First-principles data

Within r²SCAN, Ta3Os (space group Pm-3n) (+0.75% uniaxial strain along [110]) is found to have a mean atomic volume of 17.1 A^3/atom.
NbVSe4 (space group Pm) (on the lattice of NbMoSe4) was studied in r2SCAN+D3(BJ), where its average DOS within approximately ±0.2 eV of the Fermi level equals 0.199 states/eV per atom, its spin polarization near the Fermi level equals -67.94 %, its modulus of rigidity (Hill average) equals 28.85 GPa, its VRH Young's modulus equals 72.23 GPa, its max. atomic spin moment ms equals 1.390 μ_B and its polycrystalline Poisson's ratio ν (Hill average) equals 0.252.
Within PET-OMat-S (machine-learned potential), In4NAsP2 (space group P3m1) is found to have a bulk modulus K of 61 GPa.
Within MS0, Mn6InGa3Al2 (space group Cm) is found to have a theoretical band-gap energy of 0.00 eV.
InScO3 (space group R3m) was studied in r²SCAN (remark: doubtful), where its harmonic average of the effective mass of holes over crystal directions equals 0.782 mₑ.
Within BEEF-vdW, Hf3Zr2Co2 (space group C2/m) (remark: doubtful: it includes the strain energy of another functional's geometry) is found to have a formation enthalpy of -0.23 eV per atom.
HfTaW6S12Se4 (space group Imm2) (at 0.5 GPa) was studied in r²SCAN, where its average DOS within approximately ±0.4 eV of the Fermi level equals 0.164 states/eV per atom.
Ga2Te5 (space group I4/m) (+3% uniaxial strain along [100], other dimensions held) was studied in r²SCAN, where its conduction-band effective mass equals 0.21 mₑ.
Within TM, Hg4SSe2Te (space group I-42m) is found to have a mean atomic volume of 29.7 A^3/atom.
Within GGA-PBEsol, Y3PS2 (space group C2/m) (Immm order) is found to have a mean atomic volume of 20.9 A^3/atom.
Within AM05, Ta2FeCu (space group P4/mmm) is found to have a mean atomic volume of 14.2 A^3/atom.
Within GGA-PBEsol, Sn6S2SeTe3 (space group C2/m) is found to have a formation enthalpy of -0.36 eV per atom.